Calculated properties

Q: What does HSE06 hybrid DFT give for the Si-vacancy pair (Si$_{\mathrm{Zr}}$–V$_{\mathrm{O}}$) in monoclinic zirconia (charge -1, spin 1/2, on the O site with 3 Zr at a mean 2.09 Å, about C1 symmetry, nucleus: O with 3 Zr at 2.06 to 2.12 Å, 2.89 Å from the atom with the most spin)?
A: The isotropic ¹⁷O hyperfine constant A$_{iso}$ is -31.7 MHz, the axial component of the ¹⁷O hyperfine tensor, (A∥ − A$_{iso}$)/2 is -3.22 MHz, the eQV_zz/h at the ¹⁷O nucleus is 1.02 MHz, the η is 0.43, the local spin population from Voronoi analysis is 0.039 electrons and the s-orbital spin population in the atom's PAW sphere is 0.004 electrons.

Task: estimate the r2SCAN+rVV10 result for the reaction Ga(CH3)2* → GaCH3* + CH3* (decomposition of an adsorbed fragment; the group's CH3 moves to a surface Ga atom that is bonded to its site, and its Ga atom bonds to a surface Ga atom that is bonded to its site) at two bonded surface atoms (Ga-CH3 and P-Ga(CH3)2) on otherwise clean GaP(110) (1.25 nm² cell).
Answer: length of the newly formed C–Ga bond in the product 1.97 angstrom and Ga-Ga distance in the product between the atoms that were meant to bond 3.03 Å